Computed values

The point defect Ta_Cu in fcc copper was studied in DFT (r2SCAN) (remark: the same calculation in PBEsol missed its lab check), where its relaxation volume equals 7.9 Å³, its slope of the formation energy with tensile biaxial strain in the (111) plane equals -103 meV/% and its slope of the formation energy with tensile strain under uniaxial stress along [100] equals -14 meV/%.

C15 YAl2 (r2SCAN structure) was studied in DFT (PBEsol), where its mean Fermi velocity equals 4.41 ×10⁵ m/s.

Within DFT (r2SCAN), polar orthorhombic (Pca21) ZrO2 with Gd on 12.5% of the cation sites and Ta on 12.5% of the cation sites (stress-free, one quasi-random Zr24Gd4Ta4O64 cell, uniform polarization reversal through the tetragonal structure) (remark: the same calculation in r2SCAN+rVV10 missed its lab check; real films switch at far lower fields) is found to have an intrinsic coercive field from the path's steepest slope (forward) of 5.7 MV/cm and an intrinsic coercive field from the path's steepest slope (backward) of 7.5 MV/cm.

Within hybrid DFT (HSE06), O_i defect in amorphous In-Zn oxide, cation ratio In:Zn = 2:1 (at a site where it rests at charge 0 as a peroxide ion, with O bonded to Zn at 2.02 Å, In at 2.31 Å, and O bonded to In at 2.12 Å, Zn at 2.15 Å, Zn at 2.16 Å, Fermi level at the conduction band minimum, against ½O2) (remark: a learned potential made the glass; not checked against measurements, and a related check on crystals missed; a single hole may be bound too weakly; one site in one model; a lower form of another sort isn't counted) is found to have a formation energy (charge -1) of 0.90 eV.